near-interface Si vacancy, SiO2 on the polar faces of 4H SiC, model no. 3, Si-terminated (0001) 4H-SiC/SiO2 interface 1, site 5.8 Å from it on the 4H-SiC side, bonded to 4 C by TASK (remark: one site in one model; a metastable level in HSE06; the defect moves or rebonds away from this site; includes a wider rearrangement of the stack; the same calculation in HSE06 missed its lab check) -> transition level above valence band of 4H-SiC (+1/-1) 1.48 eV
3C-SiC (F-43m), P on Si's site next to a vacancy of C, 3C polytype, charge 0, spin 1/2, about Cs symmetry, nucleus: P with 3 C at 1.86 Å, part of the defect, 3.19 Å from the atom with the most spin by r2SCAN on HSE06 geometries -> net spin on the atom (in its Voronoi cell) 0.013 electrons